{"compound": "K3CsS2", "space_group": "P-4m2, No. 115", "method": "vdW-DF-C09", "Debye characteristic temperature from elastic data [K]": 171.6}